First-principles data

Q: What does r2SCAN meta-GGA give for a near-interfacial O_i defect in the SiO2-on-4H-SiC(11-20) structure (1.1 Å into the 4H-SiC from interface 2, bonded to 2 Si at charge 0, bonded to 2 Si at charge -2, Fermi level at the VBM of 4H-SiC, against O2 molecules) (remark: one site in one model; the defect moves or rebonds away from this site; not checked against measurements)?
A: The formation energy (charge 0) is 0.49 eV.

Q: What does ωB97X-D3(BJ) give for the gas-phase formation of Ta(CH3O)(OH)4 and CH3OH from Ta(CH3O)2(OH)3 and H2O by protonolysis?
A: The Ta-O distance (new bond in the first product) is 1.92 Å, the Ta-O Mayer bond order (new bond in the first product) is 1.12, the Hirshfeld charge on the Ta in the first product is 0.87 e, the H-O distance (new bond in the second product) is 0.96 Å and the H-O Mayer bond order (new bond in the second product) is 0.98.

Q: What does r2SCAN meta-GGA give for silicon-doped α-Ga2O3 (R-3c), 6.25% Ga-site substitution, 2.6×10²¹ cm⁻³ (neutral dopants arranged periodically, fixed undoped r2SCAN cell, without spin-orbit interaction) (remark: not checked against measurements)?
A: The Fermi level above the conduction band edge is 1.774 eV.

Task: estimate the HSE06 on r2SCAN geometries result for an O atom (bonded to 2 In and 2 Ga; 2.89 Å from the defect) at an O vacancy holding one H (charge +1; as H on metal; the missing O was bonded to 1 In and 2 Ga; nearest metals Ga at 1.7 Å, In at 2.1 Å, Ga at 2.3 Å, Ga at 3.2 Å and Ga at 3.4 Å) in amorphous indium gallium oxide with an atomic In:Ga ratio of 1:5 (remark: such values missed their lab check; a learned potential made the glass).
Answer: quadrupole coupling C_Q of ¹⁷O -3.24 MHz